First-principles data

When Co3CuAg2Sn2 in Pmm2 is calculated with PET-OMat-S (machine-learned potential), the shear modulus (Hill average) is 32.69 GPa, the Young's modulus (Hill average) is 89.24 GPa, the highest zone-centre vibration of the computed cell is 210.3 cm⁻¹, the Poisson's ratio (Hill average) is 0.365, the longitudinal speed of sound in a polycrystal is 4.035 km/s and the transverse speed of sound in a polycrystal is 1.861 km/s. We ran r2SCAN+D3(BJ) on V_Sc^× in GaAl2Sc3N6 in R3, no. 146 (24-atom supercell) and found that its net spin moment of the cell is 3 μB and its largest spin moment on one atom is 0.601 μB. When the (11-20) surface of Fe2SeTe in P-6m2 (8.0 Å film) is calculated with WC, the net magnetic moment is 1.52 μB/atom. We ran PBE+D4 on CaCdF4 in R-3m and found that its volume is 13.8 Å³/atom.